Simulation summary

the gas-phase dissociative ionization e⁻ + PhSH → Ph⁺ + SH + 2 e⁻, parent molecule: benzenethiol by CCSD(T)//ωB97X-D3(BJ) (remark: not checked against measurements) → thermochemical onset at 0 K 11.94 eV
the gas-phase dissociative electron attachment e⁻ + CF2BrI → CF2I⁻ + Br by ωB97M-V//ωB97X-D3(BJ) (remark: not checked against measurements) → thermochemical onset at 0 K 0.11 eV
the gas-phase dissociative electron attachment e⁻ + C2F5I → C2F5⁻ + I, parent molecule: pentafluoroiodoethane by B2GP-PLYP-D3(BJ)//ωB97X-D3(BJ) (remark: not checked against measurements) → thermochemical onset at 0 K 0.34 eV
Li⁺ + F⁻ ion-pair channel in gas-phase electron–LiF collisions by PBE0-D3(BJ)//ωB97X-D3(BJ) (remark: not checked against measurements) → thermochemical onset at 0 K 7.96 eV
gas-phase dissociative electron attachment e⁻ + Zr(MeCp)2Me → Zr(MeCp)2⁻ + CH3 by ωB97M-V//ωB97X-D3(BJ) (remark: not checked against measurements) → thermochemical onset at 0 K 2.77 eV
the gas-phase dissociative electron attachment e⁻ + SiH2(SH) → SiH2⁻ + SH by r²SCAN-D4//ωB97X-D3(BJ) (remark: not checked against measurements) → thermochemical onset at 0 K 1.79 eV
electron-induced fragmentation of a free Zn(OAc)2 molecule into Zn(OAc) + OAc⁺ + 2e⁻ with the ion in a rearranged structure by PBE0-D3(BJ)//ωB97X-D3(BJ) (remark: not checked against measurements) → thermochemical onset at 0 K 12.09 eV
gas-phase ion-pair formation e⁻ + MoCl2(NCMe)2 → MoCl(NCMe)2⁺ + Cl⁻ + e⁻, NCMe: acetonitrile by ωB97M-V//ωB97X-D3(BJ) (remark: not checked against measurements) → thermochemical onset at 0 K 6.07 eV
gas-phase dissociative ionization e⁻ + HfCl3(dmp) → HfCl2(dmp)⁺ + Cl + 2 e⁻, dmp: 3-dimethylaminopropyl by B2GP-PLYP-D3(BJ)//ωB97X-D3(BJ) (remark: not checked against measurements) → thermochemical onset at 0 K 10.53 eV
the gas-phase ion-pair formation e⁻ + GeMe2(tBu) → GeMe(tBu)⁺ + CH3⁻ + e⁻ by PBE0-D3(BJ)//ωB97X-D3(BJ) (remark: not checked against measurements) → thermochemical onset at 0 K 9.50 eV
the gas-phase dissociative electron attachment e⁻ + YH(vinyl)2 → Y(vinyl)2 + H⁻ by B2GP-PLYP-D3(BJ)//ωB97X-D3(BJ) (remark: not checked against measurements) → thermochemical onset at 0 K 2.51 eV
the gas-phase ion-pair formation e⁻ + As(O)H → AsO⁺ + H⁻ + e⁻ by B2GP-PLYP-D3(BJ)//ωB97X-D3(BJ) (remark: not checked against measurements) → thermochemical onset at 0 K 10.13 eV